Simulation summary

According to vdW-DF3-opt1, Ag$_3$NO$_3$Se in #161 ([1$\bar{1}$00] axis strained uniaxially by +1.5%) (remark: doubtful) has a hole mass (harmonic mean over directions) of 1.508 m_e.
At the PBEsol+D3(BJ) level, MgSnO$_3$ (magnesium metastannate) in #155 shows a hole mass (harmonic mean over directions) of 2.034 m_e.